Simulation summary

free-standing (-111) slab of monoclinic (P21/c) Hf0.5Zr0.5O2 with 6 cation layers, Hf and Zr in alternate planes, bare, doped with 2 N for O and 1 O vacancy per 44 Å² cell, dopants in the middle layers by r²SCAN+rVV10 (remark: not checked against measurements) -> nitrogen doping energy ΔE for film + NH3 → doped film + H2O 3.319 eV per N, absolute change on doping in the vacuum-level difference between the two faces 0.28 eV